With SevenNet-l3i5 (machine-learned potential), we obtain for cubic HfAuLi<sub>2</sub> (space group F-43m) (remark: without LO-TO splitting) a maximum zone-center phonon frequency (no LO-TO splitting) of 309 cm-1. Calculations on RbK3N4F2 (space group Cm, monoclinic) (P = 5 GPa) with PET-MAD-S 1.6 (machine-learned potential) (remark: without LO-TO splitting) yield a maximum zone-center phonon frequency (no LO-TO splitting) of 1957 cm-1.